DFT results

crystal  symmetry  case  theory  remark  result
Ge4SeS3  P-1  Ir on Ge's site, an ordered alloy, on the 2i site with 2 S + 1 Se neighbours at a mean 2.48 Å  r2SCAN+rVV10  the spin is unsure  no. of unpaired electrons for defect charge +1 0.0; no. of unpaired electrons for defect charge 0 1; no. of unpaired electrons for defect charge -1 0.0; no. of unpaired electrons for defect charge -2 1; no. of unpaired electrons for defect charge -3 0.0; on-site magnetic moment of Ir in the 0 charge state, integrated over the PAW sphere 0.28 μ_B
indium gallium zinc oxide (ZnInGaO₄)  R3m  point defect Co_In  DFT (r2SCAN)  -  no. of unpaired electrons for defect charge +1 1; no. of unpaired electrons for defect charge 0 0.0; no. of unpaired electrons for defect charge -1 3; on-site magnetic moment of Co in the +1 charge state, integrated over the PAW sphere 1.04 μ_B; on-site magnetic moment of Co in the -1 charge state, integrated over the PAW sphere 2.70 μ_B
HZO (HfZrO₄)  P1̄  point defect Agᵢ, alloy with an ordered atomic arrangement  DFT (r2SCAN)  the spin is unsure; a lower state may be missing  no. of unpaired electrons for defect charge +3 0.0; no. of unpaired electrons for defect charge +2 1; no. of unpaired electrons for defect charge +1 0.0; no. of unpaired electrons for defect charge -1 0.0; on-site magnetic moment of Ag in the +2 charge state, integrated over the PAW sphere 0.37 μ_B
Ga₇AlAs₈ (gallium aluminum arsenide)  F4̄3m  point defect Sr_Al, alloy with an ordered atomic arrangement  DFT (r2SCAN)  -  no. of unpaired electrons for defect charge 0 1; no. of unpaired electrons for defect charge -1 0.0; on-site magnetic moment of Sr in the 0 charge state, integrated over the PAW sphere 0.04 μ_B